First-principles data

niobium trialuminide (Al3Nb) in I4/mmm, tetragonal, randomly distributed substitutional Nb on Al sites, D022 structure, 6.2 per 100 lattice sites, or 8% of the Al sites by LDA on PBEsol geometries => density of states at the Fermi level 0.33 states/(eV atom)
HfSiO4 in I41/amd, Zr on Hf's site by r2SCAN with HSE06 band edges (remark: less sure for a partly filled d or f shell; may be too deep; the host's gap may be too narrow) => transition level above valence band (0/-1) 6.50 eV, transition level below conduction band (0/-1) 0.74 eV
one Al atom on free-standing pristine monolayer 1H-MoS2, at 6% biaxial tension, where it lands, in a periodic sheet of 81 atoms by HSE06+rVV10 on r2SCAN+rVV10 geometries (remark: the spin state depends on the k-mesh) => highest filled level relative to the vacuum (on the atom's side) -5.52 eV, lowest empty level relative to the vacuum (on the atom's side) -5.06 eV
HfF4 (amorphous), reaction Hf(acac)2* + F* + Sn(acac)2(g) → Hf(acac)3* + SnF(acac)(g) at a top Hf atom (originally bonded to 6 F), 1.39 nm² cell by HSE06-D3(BJ)//r2SCAN+rVV10 (remark: not checked against measurements; a state may be metastable; crowded by its periodic images; includes a rearrangement of the surface; one site of one small amorphous model) => reaction energy of the ligand's uptake 0.18 eV
the first intermediate in the aqueous cleavage of the Ge-O bond of Ge(OH)F2-OGe(OH)3 (a cluster model of GeO2) by H3PO4, 3 further explicit waters, etchant at 1 mol/L, associative path; at this point: adduct by ωB97M-V/SMD//B3LYP-D4 => Ge-O Wiberg bond order (bond to the leaving group) 0.72, intrinsic atomic orbital charge on the central Ge 1.83 e, intrinsic atomic orbital charge on the leaving O -0.93 e
β-phase Si3N4(0001) covered by 6.0 OH and 6.0 NH per nm², reaction [C4H12NSi]* + Ru(tmm)(CO)3 → [C4H12NSi]Ru(tmm)(CO)2* + CO (Ru(tmm)(CO)3 = tricarbonyl(trimethylenemethane)ruthenium) at a full inhibitor layer of bis(dimethylamino)dimethylsilane (bound by SiMe2(NMe2)2 + H* → SiC4H12N* + C2H7N; 2.0 per nm²), less one molecule per cell,, 1.50 nm² cell by optB88-vdW//r2SCAN+rVV10 (remark: not checked against measurements; the slab has a lower form) => reaction energy (from the separated reactants to the adsorbed products) 0.89 eV, reaction energy (from the separated reactants to the separated products) 0.90 eV
molybdenum (Mo) in Im-3m, cubic, free-standing (100) slab, 2.37 nm thick,, 15 atomic layers, 300 K, current along [011] by DFT (r2SCAN) (remark: not checked against measurements) => ballistic conductance per width 24.1 G₀/nm, ballistic conductance per cross-sectional area 0.791 ×10¹⁵ S/m², ratio to the bulk's ballistic conductance per area 0.687, ratio to the bulk's conductivity (at the same constant relaxation time) 0.410
methylated a-SiO2 (SiOCH model) with 2.8 Si-CH3 and 1.4 OH per nm², diethyl disulfide adsorbed, 1.45 nm² cell by HSE06-D3(BJ)//r2SCAN+rVV10 (remark: not checked against measurements; one patch of a glass that a learned potential made; the slab may have a lower form) => molecular adsorption energy (negative if bound) -0.88 eV
amorphous InGaZnO4, O atom (bonded to 1 In, 1 Ga and 1 Zn; 3.72 Å from the defect) at interstitial H (charge -1; as H on metal; nearest metals Zn at 1.6 Å, Ga at 1.7 Å, Zn at 3.0 Å, Zn at 3.2 Å and Ga at 3.3 Å) by HSE06 on r2SCAN geometries (remark: such values missed their lab check; a learned potential made the glass; usually not the lowest form at this charge) => quadrupole coupling C_Q of ¹⁷O 5.31 MHz
single Ru adatom on one layer of pseudomorphic Co on Cu(111) by RPBE (remark: the same calculation in r2SCAN+rVV10 missed its lab check on metal adatoms; the added element's arrangement is assumed) => adsorption energy from the free atom (negative if bound) -4.707 eV
In2O3 in the amorphous state, O atom (bonded to 4 In; 3.39 Å from the defect) at interstitial H (charge -1; as a hydroxyl; nearest metals In at 2.3 Å, In at 2.6 Å, In at 2.7 Å, In at 2.8 Å and In at 3.0 Å) by DFT (r2SCAN) (remark: such values missed their lab check; a learned potential made the glass; it may ionize in a larger cell; metals trap two of the electrons, and in HSE06 such forms are almost never as stable as charge +1; includes a lasting rearrangement of the glass; the sign means little, as η is near 1) => quadrupole coupling C_Q of ¹⁷O -2.10 MHz, field-gradient asymmetry η 0.96
an O vacancy with added Cl near the interface of amorphous SiO2 on amorphous InGaZnO4 (model 2), 1.2 Å into the amorphous InGaZnO4 from interface 1 by HISS (remark: one site in one model; not checked against measurements) => binding energy (positive if bound) relative to a free Cl atom (charge +1 before and after) 4.38 eV, binding energy (positive if bound) relative to a free Cl atom (Fermi level at the CBM of amorphous InGaZnO4) 3.49 eV
Cu2O(100) slab with 5.6 bridge-bonded OH per nm² (native Cu oxide model), reaction Hf(NMe2)4 → Hf(NMe2)3* + NMe2* (Hf(NMe2)4 = tetrakis(dimethylamido)hafnium) at a full inhibitor layer of aniline (bound by aniline + OH* → C6H6N* + H2O; 4.2 per nm²), less one molecule per cell,, 1.43 nm² cell, gas at 10 Pa by transition-state theory on r2SCAN+rVV10 (remark: not checked against measurements; a product has no bond to the surface, and might desorb; a surface atom is drawn up, over an unknown barrier; from a constrained structure, not a true saddle; the product can fall back, so it assumes a further step that takes 1 s; the top may be a constrained point on the way into the layer; with estimated vibrations) => log10 of the net rate per site in s⁻¹, ignoring competing reactions (150 °C) -20.6, log10 of the net rate per site in s⁻¹, ignoring competing reactions (250 °C) -17.9, log10 of the net rate per site in s⁻¹, ignoring competing reactions (350 °C) -16.8
the reaction SiF* → F* + Si* on Mo/Si-terminated tetragonal MoSi2(110) by rev-vdW-DF2 => F-Si distance in the transition state (breaking bond) 2.33 Å, magnitude of the transition state's imaginary frequency (rigid slab) 151 cm-1, net Bader charge on the adsorbate in the transition state -0.36 e, zero-point correction to the forward barrier -0.03 eV
the aqueous equilibrium C5H8O2 ⇌ C5H7O2⁻ + H⁺, ligand, in any protonation state: acetylacetonate by ωB97M-V/C-PCM//B3LYP-D4 with no outer waters and a literature proton hydration energy (remark: the same calculation in ωB97M-V/SMD missed its lab check) => pKa at 25 °C 14.7
HCHO* ⟶ CH2* + O* at the Si-terminated (011) facet of RhSi (MnP structure type, lattice constants b < a < c) by harmonic transition-state theory on rev-vdW-DF2 (remark: this method missed its lab check on barriers) => log10 of the forward rate constant in s⁻¹ (200 °C) 1.0, log10 of the forward rate constant in s⁻¹ (300 °C) 3.2, log10 of the forward rate constant in s⁻¹ (400 °C) 4.7, log10 of the backward rate constant in s⁻¹ (300 °C, per site at unit coverages) 5.7, log10 of the reaction probability per collision from the gas (300 °C) -0.6